DFT results

Sc6GeSb2Se3 (#12); DFT (r2SCAN); mean Bader charge (Sc): 1.60 e; mean Bader charge (Ge): -1.96 e; mean Bader charge (Sb): -1.62 e; mean Bader charge (Se): -1.47 e
Mg4Co2In5 (#10); DFT (r2SCAN); mean Bader charge (Mg): 1.54 e; mean Bader charge (Co): -1.33 e; mean Bader charge (In): -0.69 e
SrNi3 (#166); DFT (r2SCAN); mean Bader charge (Sr): 1.33 e; mean Bader charge (Ni): -0.44 e
Ba3Ir3In (#63); DFT (r2SCAN); mean Bader charge (Ba): 1.16 e; mean Bader charge (Ir): -1.20 e; mean Bader charge (In): 0.13 e
Tl2MoBr4Cl2 (#12); r2SCAN+U+rVV10; mean Bader charge (Tl): 0.75 e; mean Bader charge (Mo): 1.82 e; mean Bader charge (Br): -0.53 e; mean Bader charge (Cl): -0.59 e
Li2HfPd2 (#139); DFT (r2SCAN); mean Bader charge (Li): 0.85 e; mean Bader charge (Hf): 1.68 e; mean Bader charge (Pd): -1.69 e
P4O6S4 (#120); r2SCAN+rVV10; mean Bader charge (P): 3.32 e; mean Bader charge (O): -1.58 e; mean Bader charge (S): -0.95 e
Ni3Ir2 (#166); DFT (r2SCAN); mean Bader charge (Ni): 0.20 e; mean Bader charge (Ir): -0.29 e
Ca2CuWO6 (#14); r2SCAN+U; mean Bader charge (Ca): 1.61 e; mean Bader charge (Cu): 1.29 e; mean Bader charge (W): 3.16 e; mean Bader charge (O): -1.28 e
Sn5AsTe4 (#79); r2SCAN+rVV10; mean Bader charge (Sn): 0.68 e; mean Bader charge (As): -0.83 e; mean Bader charge (Te): -0.64 e
TaNi9In2 (P4/mmm); DFT (r2SCAN); mean Bader charge (Ta): 1.35 e; mean Bader charge (Ni): -0.27 e; mean Bader charge (In): 0.54 e
SnIr3Te5 (#10); DFT (r2SCAN); mean Bader charge (Sn): 0.75 e; mean Bader charge (Ir): -0.54 e; mean Bader charge (Te): 0.18 e
Ba2RhInN (#123); r2SCAN+rVV10; mean Bader charge (Ba): 1.16 e; mean Bader charge (Rh): -0.21 e; mean Bader charge (In): -0.88 e; mean Bader charge (N): -1.23 e
LaMg7 (#187); DFT (r2SCAN); mean Bader charge (La): 0.00 e; mean Bader charge (Mg): 0.00 e
MgScGaCl6 (P-31c); r2SCAN+rVV10; mean Bader charge (Mg): 1.74 e; mean Bader charge (Sc): 2.02 e; mean Bader charge (Ga): 0.80 e; mean Bader charge (Cl): -0.76 e
K2PbIn2O6 (#12); DFT (r2SCAN); mean Bader charge (K): 0.85 e; mean Bader charge (Pb): 2.04 e; mean Bader charge (In): 1.90 e; mean Bader charge (O): -1.26 e
Sr3In2(PO4)4 (#14); DFT (r2SCAN); mean Bader charge (Sr): 1.70 e; mean Bader charge (In): 2.12 e; mean Bader charge (P): 3.87 e; mean Bader charge (O): -1.55 e
BaCu2SbAs (P4/nmm); DFT (r2SCAN); mean Bader charge (Ba): 1.28 e; mean Bader charge (Cu): 0.01 e; mean Bader charge (Sb): -0.69 e; mean Bader charge (As): -0.60 e
Na2Ba4Tc2O11 (Amm2); DFT (r2SCAN); mean Bader charge (Na): 0.87 e; mean Bader charge (Ba): 1.60 e; mean Bader charge (Tc): 2.46 e; mean Bader charge (O): -1.19 e
LiCa2Rh3 (#166); DFT (r2SCAN); mean Bader charge (Li): 0.84 e; mean Bader charge (Ca): 1.30 e; mean Bader charge (Rh): -1.14 e
C10H14ClN3O2 (#9); r2SCAN+rVV10; mean Bader charge (C): 0.30 e; mean Bader charge (H): 0.31 e; mean Bader charge (O): -1.26 e; mean Bader charge (N): -1.36 e; mean Bader charge (Cl): -0.77 e
Co3Rh (#25); DFT (r2SCAN); mean Bader charge (Co): 0.16 e; mean Bader charge (Rh): -0.49 e
Hf2Ti3N4 (#164); DFT (r2SCAN); mean Bader charge (Hf): 2.06 e; mean Bader charge (Ti): 1.20 e; mean Bader charge (N): -1.93 e
Zr4Ni2In5 (#10); DFT (r2SCAN); mean Bader charge (Zr): 1.34 e; mean Bader charge (Ni): -1.30 e; mean Bader charge (In): -0.55 e